First-principles data

IrCoNi₂Si₄ (Pm, No. 6)
functional: PBEsol
Co-site bond length averaged over the 10 nearest neighbours: 2.488 Å

Pt₂Co₂SiGe₃ (Pm, No. 6)
functional: r2SCAN
Co-site bond length averaged over the 10 nearest neighbours: 2.575 Å

Co₃NiGe₂Si₂ (Pm, No. 6)
functional: PBEsol
Co-site bond length averaged over the 10 nearest neighbours: 2.506 Å

Pt₃CoSiGe₃ (Pm, No. 6)
functional: PBEsol
Co-site bond length averaged over the 10 nearest neighbours: 2.615 Å